Calculated properties

Crystal; Symmetry; Case; Theory; Result
Ni₂ZrP₂; #139; -; r²SCAN; "distance between the nearest nickel and phosphorus atoms 2.23 Å; distance between the nearest zirconium and phosphorus atoms 2.84 Å"
V₃O₇; #59; -; r2SCAN+U+rVV10; net spin moment 0.10 μ_B/atom
ordered InAs₀.₂₅P₀.₇₅; #38; n-type carriers; r2SCAN with spin–orbit coupling; "maximum PF/τ at 300 K 0.95 ×10¹⁰ W/(m K² s); maximum PF/τ at 600 K 2.6 ×10¹⁰ W/(m K² s); maximum PF/τ at 900 K 5.0 ×10¹⁰ W/(m K² s)"
half-Heusler SnAuSc; #216; calculated at 600 K; r²SCAN; "ω at 50% κph accumulation 43 cm⁻¹; ω at 90% κph accumulation 90 cm⁻¹"